{"formula": "non-crystalline HfO2 with 6.7 surface OH groups per square nanometer", "case": "reaction O-H* + HfCpCl3 → O-HfCl3* + CpH (HfCpCl3 = trichloro(cyclopentadienyl)hafnium) at a full inhibitor layer of acetic acid (bound by AcOH + OH* → C2H3O2* + H2O; 6.7 per nm²), less one molecule per cell,, 1.19 nm² of surface per supercell", "xc": "rev-vdW-DF2//r2SCAN+rVV10", "remark": "not checked against measurements; a lower path may exist; a surface atom is drawn up, over an unknown barrier; an unconfirmed saddle; one patch of a glass that a learned potential made; the top may be a constrained point on the way into the layer", "ΔETS (vs. separated reactants) [eV]": 0.88, "reaction barrier from the adsorbed state [eV]": 1.83, "shift of the transition-state energy by the inhibitor, inhibited less uninhibited surface, each at its best site [eV]": 1.78}
{"formula": "clean W(110) surface", "case": "bis(cyclopentadienyl)dimethylhafnium adsorbed on a full inhibitor layer of aniline (bound by aniline → C6H6N* + ½ H2; 2.7 per nm²), less one molecule per cell,, 1.48 nm² of surface per supercell", "xc": "r2SCAN+rVV10", "remark": "not checked against measurements", "E_ads of the molecule (negative = bound) [eV]": -1.09}
{"formula": "clean Ru(0001) surface", "case": "H2O adsorbed on a full inhibitor layer of octylphosphonic acid (bound by OctPO3H2 → PC8H18O3* + ½ H2; 5.7 per nm²), 1.57 nm² of surface per supercell", "xc": "transition-state theory on optB88-vdW//r2SCAN+rVV10", "remark": "r2SCAN+rVV10 missed its lab check on layers' densities and losses; includes a rearrangement of the surface", "activation energy of non-dissociative desorption at 250 °C (Arrhenius) [eV]": 0.87, "150 °C rate constant for desorption as the intact molecule, as log10(k/s⁻¹)": 6.6, "250 °C rate constant for desorption as the intact molecule, as log10(k/s⁻¹)": 8.6, "350 °C rate constant for desorption as the intact molecule, as log10(k/s⁻¹)": 9.9, "450 °C rate constant for desorption as the intact molecule, as log10(k/s⁻¹)": 10.9}
{"formula": "non-crystalline SiO2 with 4.1 surface OH groups per square nanometer", "case": "reaction C6H6O3P* + H* → C6H6 + HO3P* at a full inhibitor layer of phenylphosphonic acid (bound by PhPO3H2 + OH* → PC6H6O3* + H2O; 3.4 per nm²), 1.45 nm² of surface per supercell", "xc": "transition-state theory on rev-vdW-DF2//r2SCAN+rVV10", "remark": "r2SCAN+rVV10 missed its lab check on layers' densities and losses; one patch of a glass that a learned potential made; other bonds change too; the slab has a lower form; with estimated vibrations", "log10 k_fwd (k_fwd in s⁻¹) at 250 °C": -15.5}